Task: estimate the PBE+D3(BJ) result for MgO<sub>4</sub>PbSn<sub>2</sub> [I4mm, no. 107].
Answer: average volume per atom 18.1 Å^3/atom